First-principles data

| Formula | Space group | System | Functional | Remark | Result |
|---|---|---|---|---|---|
| amorphous In-Ga-Zn oxide (In:Ga:Zn = 1:3:2) | - | O atom (bonded to 1 In, 2 Ga and 1 Zn at 1.94 to 2.10 Å), defect-free, quenched sample 3 | DFT-r2SCAN | such values missed their lab check; a learned potential made the glass | oxygen-17 quadrupolar coupling C_Q -1.80 MHz; η (EFG) 0.77 |
| Rh(cyclo[C(CHCH3)CHCHCHCH]) adsorbed on Rh(111) precovered with 4.0 N per nm² | - | 1.01 nm² cell | optB88-vdW//rev-vdW-DF2 | the same calculation in rev-vdW-DF2 missed its lab check on clean surfaces | energy of formation from Rh(s), CH₄(g) and H₂(g) 6.27 eV |
| YIr₄B₄ | P4₂/n, No. 86 | r2SCAN structure | LAK | - | ρλ along the a axis at constant λ 57.1 ×10⁻¹⁶ Ω m²; c-axis ρ₀λ figure of merit in the constant-mean-free-path approximation 15.7 ×10⁻¹⁶ Ω m²; resistivity-mean free path product ρλ in the constant-λ approximation (from the orientationally averaged conductivity) 30.4 ×10⁻¹⁶ Ω m² |
| amorphous SiO2 with 4.1 OH per nm² | - | reaction O-H* + HfCp(NMe2)3 → O-Hf(C5H5)(NMe2)2* + HNMe2 (HfCp(NMe2)3 = (cyclopentadienyl)tris(dimethylamido)hafnium) at a full inhibitor layer of acetic acid (bound by AcOH + OH* → C2H3O2* + H2O; 3.4 per nm²), 1.45 nm² cell | ωB97M-V//r2SCAN+rVV10 | not checked against measurements; an unconfirmed saddle; one patch of a glass that a learned potential made; the slab has a lower form | TS energy relative to separated reactants -0.49 eV; transition-state energy relative to the adsorbed state 0.37 eV; ΔE‡ shift of the TS level by the inhibitor (inhibited − uninhibited, best site on each) 1.22 eV |
| initially clean amorphous Al₂O₃ with 9.9 O atoms per nm² each replaced by 2 F | - | 1.11 nm² cell | r2SCAN+rVV10 | a rebuilt layer, which a real surface needn't reach; one patch of a glass that a learned potential made; the slab may be too thin | mean Bader charge before modification of surface Al bonded to 2 F of the added atoms 2.58 e; mean atoms-in-molecules (AIM) Bader charge after the modification for surface Al having 2 added F in its coordination shell 2.61 e; ⟨d(Al–O)⟩ of the intact back bonds before modification for surface Al bonded to 2 of the added F atoms 1.791 Å; mean Al–O back-bond length after modification, intact back bonds of surface Al bonded to 2 added F 1.827 Å |
| aqueous half-reaction [MoOF5(OH)]²⁻ + e⁻ ⇌ [MoOF5(OH)]³⁻ | - | - | ωB97M-V/SMD//B3LYP-D4 with no outer waters and a literature proton hydration energy | this method missed its lab check; the method's mean absolute error on like measurements is 0.49 V | standard reduction potential E° versus the standard hydrogen electrode -0.82 V |
| ferroelectric Pca2_1 Hf₀.₅Zr₀.₅O₂(111) film sandwiched between Ru(0001) electrodes under short-circuit conditions | - | 6 cation planes thick, ordered alloy, hcp Ru strained to fit the film, abrupt single-domain model, polarization counted from cubic fluorite, with La in place of all the outermost cations and 1/2 O removed for each outermost cation at its top interface, at the top electrode | r2SCAN+rVV10 | this method missed its lab check; includes any change in the interface's bonding | change in electron barrier height on polarisation reversal (pointing away from the electrode minus towards it) 0.26 eV; electron barrier change ΔΦ_n upon switching, scaled to the thick-film limit (polarization away from the electrode minus toward it) 0.25 eV; effective electrode screening length (λ_eff) 0.035 Å |
| clean (110)-oriented RuAl surface | - | surface Al atom (bonded to 6 Ru and Al, and to F of the adsorbate; 0.2 Å above the adsorbate-free surface's top heavy atom; one of 2 alike) beside intact adsorbed MoF6, coverage 1.00 per nm² | RPBE ΔSCF on r2SCAN+rVV10 geometries | its lab check passed, but had no case like this; partly dissociated, with a bond stretched by over 18%; at best metastable, as a reacted form is lower | Al 2p3/2 chemical shift referenced to the substrate's own Al 2p3/2 line 0.70 eV |